| formula | system | functional | remark | result |
|---|---|---|---|---|
| a free-standing (001) film of 6 cation layers cut from polar orthorhombic (Pca21) Hf0.5Zr0.5O2 | polar axis c, Hf and Zr in alternate planes, at -3% biaxial strain, with 1 × (OH⁻ added on the positive face and H⁺ added on the negative face) per 25 Å² cell | LDA on r2SCAN+rVV10 geometries | not checked against measurements; sensitive to the arrangement of H | vacuum level at the polarization's positive face minus that at its negative face -0.62 eV |
| polar o-phase (Pca21) ZrO2 (011) film with 8 layers of metal ions and vacuum on both sides | polar axis c, with 1 H2O taken up on each face and 1 × (H⁺ taken off on the positive face and H⁺ added on the negative face) per 38 Å² cell | r2SCAN+rVV10 | not checked against measurements; sensitive to the arrangement of H | vacuum level at the polarization's positive face minus that at its negative face 0.12 eV |
| a free-standing (111) film of 5 cation layers cut from polar orthorhombic (Pca21) HfO2 | polar axis c, with 1 × (OH⁻ added on the positive face and H⁺ added on the negative face) per 45 Å² cell | r2SCAN+rVV10 | not checked against measurements; sensitive to the arrangement of H | vacuum level at the polarization's positive face minus that at its negative face 0.48 eV; change in ionisation energy from the bare film (from the bulk band edge, mean of both faces) -0.64 eV |